Calculated properties

Compound, Symmetry, System, Functional, Remark, Electronic density of states near the Fermi level (within about 0.4 eV) [states/eV per atom]
monoclinic LaZrTaN3, "P2_1/m, No. 11", "neutral lanthanum antisite on the zirconium site (LaZr), 24-atom supercell", r2SCAN+SOC, -, 0.305
tetragonal Ba2AgIn3Sn4, "P-4m2, No. 115", -, DFT (r2SCAN), -, 0.333
rhombohedral La3AlN, "R-3m, No. 166", "nitrogen-site oxygen (ON), 1 out of 7", hybrid DFT (HSE06), -, 0.392
α-MoB2, P6/mmm, -, DFT (PBEsol), -, 0.481
Sr2RhAgN, P4/mmm, -, optB86b-vdW, -, 0.400
Ag8Ga, I4/mmm, "neutral Ga-on-Ag antisite (next to 10 Ag and 2 Ga), 27-atom cell", DFT (PBEsol), -, 0.277
SrMg4La, F-43m, "neutral O interstitial, 24-atom cell", r2SCAN+D3(BJ)-ATM, -, 0.706
Ge5Si2C, Cmm2, -, r2SCAN+D3(BJ)-ATM, doubtful, 0.062
tetragonal Y2PdAu3Ga4, "P-4m2, No. 115", -, DFT (PBEsol), -, 0.480
orthorhombic Ir2Si, "Pnma, No. 62", -, DFT-LDA, -, 0.491
cubic Cu3AsS4, "P-43m, No. 215", "arsenic-site palladium (PdAs), 1 out of 4", optB88-vdW, -, 0.483
tetragonal Y2SiS, "I4_1/amd, No. 141", "sulfur-site chlorine (ClS), doped with 25% chlorine", DFT (r2SCAN), -, 0.176
MgRh3B, Pm-3m, "neutral B-on-Rh antisite, 35-atom cell", DFT (r2SCAN), -, 0.676
orthorhombic BaZn2Ga5, "Immm, No. 71", -, HSEsol, -, 0.239
LaYIn6, P4/mmm, "Tl substituting for In (next to 8 In, 2 La and 2 Y), 1 in 24", DFT (PBEsol), -, 0.458
monoclinic Pd6ZnIn5, "C2/m, No. 12", -, BEEF-vdW, -, 0.342
tetragonal Sc4Ru3Pd, "P4/mmm, No. 123", "palladium-site platinum (PtPd), 1 out of 4", TM, -, 0.581
NiAgCu2Al6, P3m1, "Fe substituting for Ni, 1 in 4", hybrid DFT (HSE06), -, 0.180
tetragonal ordered Hf0.5Ti0.5VGe, "I4mm, No. 107", "titanium-site niobium (Nb_{Ti}), 1 out of 5", SG4, -, 0.547
tetragonal YFe2GeP, "I4mm, No. 107", "neutral yttrium vacancy (VY), 25-atom supercell", hybrid DFT (HSE06), "doubtful: the average over energy may be far from the value at the Fermi level itself, and can even change the other way", 0.434
monoclinic ordered Hf0.2Zr0.8C, "C2/m, No. 12", "neutral carbon vacancy (VC) (site 3 of 3), 30-atom supercell", hybrid DFT (HSE06), -, 0.105
Ca2ZrPt3Ge4, P-4m2, -, DFT (r2SCAN), -, 0.417
rhombohedral Y8SiAs4S3, "R-3m, No. 166", "arsenic-site germanium (GeAs) (site 1 of 2), 1 out of 8", DFT (r2SCAN), -, 0.207
monoclinic InGaNAs, "Cm, No. 8", "neutral gallium antisite on the indium site (GaIn) (next to 1 As and 3 N), 32-atom supercell", r2SCAN+D4, -, 0.109